Computed values

- RbTaO$_2$Cl$_2$ (space group P4/mmm): HSE calculated min. direct gap 4.39 eV
- In2Te2ICl (space group Pm): r²SCAN+rVV10 calculated min. direct gap 1.90 eV
- Cu$_2$ICl (space group I$\bar{4}$2d): HSE calculated min. direct gap 2.58 eV
- ilmenite CdSnO3 (space group R-3): r²SCAN calculated min. direct gap 1.90 eV; vs measured: band gap 3.07 eV (ilmenite)